Computed values

r²SCAN run on Y3Ni6Zn2 in Im-3m finished: intermediate-to-maximum principal plasma frequency ratio = 1, α_sol (flat surface) = 39 %, visible light transmittance of a film 200 nm thick = 0.00 %, localized surface plasmon resonance quality factor −ε1/ε2 at 555 nm = 0.52, 555 nm reflectivity = 64 %, polarization contrast in reflectance at 555 nm = 0 points
r²SCAN run on Ca2Al3Ge in Cm finished: intermediate-to-maximum principal plasma frequency ratio = 0.95, α_sol (flat surface) = 44 %, visible light transmittance of a film 10 nm thick = 21 %, localized surface plasmon resonance quality factor −ε1/ε2 at 532 nm = 0.00, 532 nm reflectivity = 53 %, polarization contrast in reflectance at 532 nm = 11 points
r²SCAN run on TaV2W2Si10 in P6_222 finished: intermediate-to-maximum principal plasma frequency ratio = 1, α_sol (flat surface) = 51 %, visible light transmittance of a film 200 nm thick = 0.00 %, localized surface plasmon resonance quality factor −ε1/ε2 at 555 nm = 0.00, 555 nm reflectivity = 52 %, polarization contrast in reflectance at 555 nm = 5 points
r²SCAN+rVV10 run on Ti2VTe4 in C2/m (remark: only rough, in a semimetal) finished: intermediate-to-maximum principal plasma frequency ratio = 0.88
r²SCAN run on SrMgPd in Pnma finished: intermediate-to-maximum principal plasma frequency ratio = 0.91, α_sol (flat surface) = 35 %, visible light transmittance of a film 10 nm thick = 38 %, localized surface plasmon resonance quality factor −ε1/ε2 at 633 nm = 0.73, 633 nm reflectivity = 65 %, polarization contrast in reflectance at 633 nm = 7 points
r²SCAN run on Zr2S in Pnnm finished: intermediate-to-maximum principal plasma frequency ratio = 0.65, α_sol (flat surface) = 43 %, visible light transmittance of a film 10 nm thick = 22 %, localized surface plasmon resonance quality factor −ε1/ε2 at 633 nm = 0.00, 633 nm reflectivity = 55 %, polarization contrast in reflectance at 633 nm = 5 points
r²SCAN+rVV10 run on HoNi2Ge2 in I4/mmm finished: intermediate-to-maximum principal plasma frequency ratio = 0.76, α_sol (flat surface) = 44 %, visible light transmittance of a film 10 nm thick = 41 %, localized surface plasmon resonance quality factor −ε1/ε2 at 633 nm = 0.07, 633 nm reflectivity = 43 %, polarization contrast in reflectance at 633 nm = 8 points
r²SCAN+rVV10 run on Pt2GaSb in P-6m2 finished: intermediate-to-maximum principal plasma frequency ratio = 1, α_sol (flat surface) = 36 %, visible light transmittance of a film 10 nm thick = 33 %, localized surface plasmon resonance quality factor −ε1/ε2 at 633 nm = 0.59, 633 nm reflectivity = 56 %, polarization contrast in reflectance at 633 nm = 46 points